First-principles data

| Formula | Space group | Functional | Voigt–Reuss–Hill shear modulus [GPa] | Hill-averaged Young's modulus [GPa] | Elastic constant C11 [GPa] | Elastic constant C12 [GPa] | Elastic constant C13 [GPa] | Elastic constant C33 [GPa] |
|---|---|---|---|---|---|---|---|---|
| Pt7Ti | I4/mmm | MACE-MPA-0 (machine-learned potential) | 82.50 | 222.9 | 333.8 | 215.7 | 204.4 | 330.3 |